Computed values

crystal & system & functional & remark & log10 of the zero-point-corrected forward rate per second (at 125 °C) & log10 of the zero-point-corrected forward rate per second (at 400 °C) \\
\hline
SiO2 on Si0.75Ge0.25(110) strained to Si & Si dangling bond (backed by three Si, a centre of the Pb family) near the interface, 0.7 Å into the Si0.75Ge0.25 from interface 2, total charge 0, reaction: Si-H → H in one of that atom's back bonds & HISS + transition-state theory with a kT/h prefactor & one path at one site in one model; the same calculation in HSE06 missed its lab check & -14.2 & -2.9 \\
a Ge dangling bond (backed by three Ge) near the interface of GeO2 on Ge(001) & 1.5 Å into the Ge from interface 2, total charge 0, reaction: Ge-H + HF → Ge-F + H2 & HSE06 + transition-state theory with a kT/h prefactor & one path at one site in one model; the reactants have a lower arrangement; not checked against measurements & -8.3 & 0.6 \\